DFT results

HSE06 on r2SCAN geometries predicts that a Ga atom (bonded to 6 O; 3.51 Å from the defect) at an O vacancy holding one H (charge -1; as H on metal; the missing O was bonded to 1 In, 1 Ga and 1 Zn; nearest metals Ga at 1.8 Å, Zn at 2.1 Å, In at 2.6 Å, Zn at 2.7 Å and Zn at 3.3 Å) in amorphous InGaZnO₄ (a-InGaZnO₄) (remark: such values missed their lab check; a learned potential made the glass; it may ionize in a larger cell; metals trap two of the electrons, and in HSE06 such forms are almost never as stable as charge +1; includes a lasting rearrangement of the glass) has a ⁷¹Ga quadrupole coupling constant (C_Q) of 17.5 MHz.